First-principles data

NiSi(010) (clean surface, Pnma indexing, b = shortest axis), surface Ni atom (bonded to 4 Si, and to I and Ti of the adsorbate; 0.2 Å above the adsorbate-free surface's top heavy atom) beside intact adsorbed TiI4, areal coverage of 0.89 per square nanometer; r²SCAN ΔSCF on r²SCAN+rVV10 geometries (remark: its lab check passed, but had no case like this; the thin slab distorts; the surface is metastable, as it has a lower form; partly dissociated, with a bond stretched by over 18%; its calibration, in a metal, may not carry over; at best metastable, as a reacted form is lower); binding energy of the Ni 2p3/2 photoemission line (zero at the Fermi level, calibrated using one measured line) 853.11 eV
clean Ni(111), surface Ni atom (bonded to 9 Ni, and to N of the adsorbate; 0.1 Å above the adsorbate-free surface's top heavy atom) beside the adsorbed product of the step NH3 → NH2* + H* (NH3 dissociates at a bond to H), areal coverage of 1.20 per square nanometer; r²SCAN ΔSCF on r²SCAN+rVV10 geometries (remark: its calibration, in a metal, may not carry over; the product may have lower forms; about the mean of a spin-split line); binding energy of the Ni 2p3/2 photoemission line (zero at the Fermi level, calibrated using one measured line) 852.33 eV